First-principles data

RPBE gives the (311) surface of TiCr2 [Fd-3m] an O adsorption energy (RPBE) of -3.00 eV, a C adsorption energy (RPBE) of -0.12 eV and a RPBE adsorption energy difference E$_{ads}$(C) − E$_{ads}$(O) of 2.88 eV. DFT (r2SCAN) gives Pt$_{2}$Ca$_{3}$Si$_{2}$ [No. 57] a net spin moment of 0.0 μB/atom.